We ran r2SCAN on TiVIn2 (space group P4/mmm) and found that its log moment slope with log volume is 1.28 and its hydrostatic bulk modulus is 91.6 GPa.
When CdGa2Se2S2 (space group C2) is calculated with r2SCAN+rVV10 shifted to the HSE06 gap, the refractive index at 589 nm (along b) is 2.58, the refractive index at 589 nm (along a) is 2.60 and the refractive index at 589 nm (perpendicular to the ab plane) is 2.62.
When Sr2Ca6RhAg (space group #225) is calculated with r2SCAN, the nearest neighbours (Ca–Rh) is 2.78 Å, the nearest neighbours (Ca–Ag) is 3.02 Å and the nearest neighbours (Sr–Ca) is 4.10 Å.
We ran r2SCAN on Sc6IrPt5 (space group #65) and found that its colour CIELAB (L*) is 78, its colour CIELAB (a*) is 0.00, its colour CIELAB (b*) is 42 and its colour CIELAB (C*) is 42.